Simulation summary

Crystal & Case & Method & Remark & Ionisation energy from the bulk band edge (polarisation's positive face) [eV] & Bulk-based ionization potential (IP) of the negative polar face [eV] \\
\hline
unsupported (101) nanosheet comprising 8 cationic layers of orthorhombic Pca21-HfO₂ & bulk polarization along c, 1×2 supercell, F⁻ bound to the positive termination and F in place of O on the negative one, 3 of each per 73 Å² cell & r2SCAN+rVV10 & the same calculation in HSE06 missed its lab check; the k-mesh can miss a band edge & 8.40 & 7.16 \\